First-principles data

formula	space group	system	method	calculated band gap [eV]	experimental value
WAs	P4/nmm, #129	-	DFT-PBEsol	0.00	-
GaCoY3S7	P63, #173	ferromagnetically ordered	DFT-HSE06	1.94	-
Ni2Ge3Si	Aem2, #39	under an applied pressure of 4.5 GPa	DFT (LDA)	0.00	-
Sr5S4Se	C2/m, #12	-	DFT-HSE06	3.32	-
Al9NiMoTa	R3, #146	under an applied pressure of 10 GPa	DFT-PBEsol	0.00	-
Pd2Cu3Au3	P2/m	-	MN12-L	0.00	-
Ni2PtGe4	R-3m, #166	-	HISS	0.00	-
Li2SiSe2S	Cmc21	-	RS-DDH	3.79	-
CoPd5	P-6m2	+1.6% biaxial strain in the (0001) plane	DFT (LDA)	0.00	-
RhTi2	I4/mmm, #139	[001] axis strained uniaxially by +3%	MS-PBEl	0.00	unstrained RhTi2 (phase not stated): band gap 0 eV (a metal, no gap)
Ni9Pt2Co	P-3m1, #164	(0001) in-plane biaxial strain of -0.5%	PBEsol+DMFT	0.00	-
Cu3V2	I4/mmm, #139	-	DFT-PBEsol	0.00	-
Mg7Se6Te	R3m, #160	-	DFT-r2SCAN	2.10	-
CuNi3	I4/mmm, #139	-	HSE12s	0.00	-
C4H4As8	P21/c	at 4 GPa	HSE06+D3(BJ)	0.00	-
Cu2ZnSnSe4 (CZTSe)	Pmn21, #31	-	SOGGA11-X	2.53	Cu2ZnSnSe4 (kesterite, I-4): band gap 1.05 eV (direct, at zone centre, diffuse reflectance and transmission)